Computed values

## glassy (In2O3)0.333(MgO)0.4(WO3)0.267
r2SCAN+rVV10 results
remark: a learned potential made the glass; this method failed its lab check; its conductivities tend to be low
kAF (T = 300 K): 0.697 W/(m·K)
thermal diffusivity D at T = 300 K: 0.288 mm²/s

## amorphous Ge5Se95
r2SCAN+rVV10 results
remark: a learned potential made the glass; this method failed its lab check; its conductivities tend to be low
kAF (T = 300 K): 0.132 W/(m·K)
thermal diffusivity D at T = 300 K: 0.104 mm²/s

## glassy (HfO2)0.692(TiO2)0.209(Al2O3)0.099
r2SCAN+rVV10 results
remark: a learned potential made the glass; this method failed its lab check; its conductivities tend to be low
kAF (T = 300 K): 0.876 W/(m·K)
thermal diffusivity D at T = 300 K: 0.339 mm²/s

## amorphous Si65Al21B14 oxide
r2SCAN+rVV10 results
remark: a learned potential made the glass; the cells have voids; this method failed its lab check; its conductivities tend to be low
kAF (T = 300 K): 0.872 W/(m·K)
thermal diffusivity D at T = 300 K: 0.502 mm²/s

## amorphous Ge50Sb15Sn5Te30
r2SCAN+rVV10 results
remark: a learned potential made the glass; this method failed its lab check; its conductivities tend to be low
kAF (T = 300 K): 0.183 W/(m·K)
thermal diffusivity D at T = 300 K: 0.134 mm²/s

## glassy (CaO)0.5(SiO2)0.5
r2SCAN+rVV10 results
remark: a learned potential made the glass; this method failed its lab check; its conductivities tend to be low
kAF (T = 300 K): 0.827 W/(m·K)
thermal diffusivity D at T = 300 K: 0.401 mm²/s

## amorphous C72Si20H8 at 2.715 g/cm³
r2SCAN+rVV10 results
remark: a learned potential made the glass; this method failed its lab check; its conductivities tend to be low
kAF (T = 300 K): 1.21 W/(m·K)
thermal diffusivity D at T = 300 K: 0.591 mm²/s

## glassy Ge49Se51 (at.%)
r2SCAN+rVV10 results
remark: a learned potential made the glass; this method failed its lab check; its conductivities tend to be low
kAF (T = 300 K): 0.201 W/(m·K)
thermal diffusivity D at T = 300 K: 0.135 mm²/s

## glassy Ge9As15Te56S20 (at.%)
r2SCAN+rVV10 results
remark: a learned potential made the glass; this method failed its lab check; its conductivities tend to be low
kAF (T = 300 K): 0.130 W/(m·K)
thermal diffusivity D at T = 300 K: 0.108 mm²/s

## amorphous Si58Ca42 oxide
r2SCAN+rVV10 results
remark: a learned potential made the glass; this method failed its lab check; its conductivities tend to be low
kAF (T = 300 K): 0.839 W/(m·K)
thermal diffusivity D at T = 300 K: 0.418 mm²/s

## glassy (Ta2O5)0.515(HfO2)0.485
r2SCAN+rVV10 results
remark: a learned potential made the glass; this method failed its lab check; its conductivities tend to be low
kAF (T = 300 K): 0.657 W/(m·K)
thermal diffusivity D at T = 300 K: 0.296 mm²/s

## glassy Sb50Te50
r2SCAN+rVV10 results
remark: a learned potential made the glass; this method failed its lab check; its conductivities tend to be low
kAF (T = 300 K): 0.163 W/(m·K)
thermal diffusivity D at T = 300 K: 0.141 mm²/s

## glassy Ge5Sb27Se18S50 (at.%)
r2SCAN+rVV10 results
remark: a learned potential made the glass; this method failed its lab check; its conductivities tend to be low
kAF (T = 300 K): 0.173 W/(m·K)
thermal diffusivity D at T = 300 K: 0.125 mm²/s

## glassy Si59N36H5 (ρ = 2.569 g/cm³)
r2SCAN+rVV10 results
remark: a learned potential made the glass; this method failed its lab check; its conductivities tend to be low
kAF (T = 300 K): 0.909 W/(m·K)
thermal diffusivity D at T = 300 K: 0.484 mm²/s

## glassy (Ta2O5)0.887(HfO2)0.113
r2SCAN+rVV10 results
remark: a learned potential made the glass; this method failed its lab check; its conductivities tend to be low
kAF (T = 300 K): 0.658 W/(m·K)
thermal diffusivity D at T = 300 K: 0.301 mm²/s

## glassy (Ga2O3)0.613(ZnO)0.387
r2SCAN+rVV10 results
remark: a learned potential made the glass; this method failed its lab check; its conductivities tend to be low
kAF (T = 300 K): 0.823 W/(m·K)
thermal diffusivity D at T = 300 K: 0.322 mm²/s

## amorphous Si40Y32Al28 oxynitride with 13% N
r2SCAN+rVV10 results
remark: a learned potential made the glass; this method failed its lab check; its conductivities tend to be low
kAF (T = 300 K): 0.875 W/(m·K)
thermal diffusivity D at T = 300 K: 0.408 mm²/s

## glassy (Al2O3)0.471(SrO)0.397(SiO2)0.132
r2SCAN+rVV10 results
remark: a learned potential made the glass; this method failed its lab check; its conductivities tend to be low
kAF (T = 300 K): 0.872 W/(m·K)
thermal diffusivity D at T = 300 K: 0.416 mm²/s

## amorphous Si9Se91
r2SCAN+rVV10 results
remark: a learned potential made the glass; this method failed its lab check; its conductivities tend to be low
kAF (T = 300 K): 0.133 W/(m·K)
thermal diffusivity D at T = 300 K: 0.106 mm²/s

## glassy C64H36 (ρ = 2.627 g/cm³)
r2SCAN+rVV10 results
remark: a learned potential made the glass; the glass is under strong stress; this method failed its lab check; its conductivities tend to be low
kAF (T = 300 K): 1.66 W/(m·K)
thermal diffusivity D at T = 300 K: 0.844 mm²/s

## glassy (HfO2)0.648(La2O3)0.117(SiO2)0.235
r2SCAN+rVV10 results
remark: a learned potential made the glass; this method failed its lab check; its conductivities tend to be low
kAF (T = 300 K): 0.715 W/(m·K)
thermal diffusivity D at T = 300 K: 0.307 mm²/s

## glassy (SiO2)0.71(K2O)0.194(Na2O)0.097
r2SCAN+rVV10 results
remark: a learned potential made the glass; this method failed its lab check; its conductivities tend to be low
kAF (T = 300 K): 0.599 W/(m·K)
thermal diffusivity D at T = 300 K: 0.335 mm²/s

## glassy Ga2O3-In2O3 (molar ratio 95:5)
r2SCAN+rVV10 results
remark: a learned potential made the glass; this method failed its lab check; its conductivities tend to be low
kAF (T = 300 K): 0.893 W/(m·K)
thermal diffusivity D at T = 300 K: 0.346 mm²/s

## glassy ZnO–SnO2–In2O3 (47.8 mol% ZnO, 41.1 mol% SnO2, 11.1 mol% In2O3)
r2SCAN+rVV10 results
remark: a learned potential made the glass; this method failed its lab check; its conductivities tend to be low
kAF (T = 300 K): 0.805 W/(m·K)
thermal diffusivity D at T = 300 K: 0.309 mm²/s